PBEsol+SOC gives tetragonal Ir$_{3}$Au$_{5}$ [P4/mmm, no. 123] a density of states N(E) averaged over approximately E$_{F}$ ± 0.2 eV of 1.050 states/eV per atom.

LDA gives cubic Be$_{4}$FePb [F-43m, no. 216] a density of states N(E) averaged over approximately E$_{F}$ ± 0.2 eV of 0.204 states/eV per atom.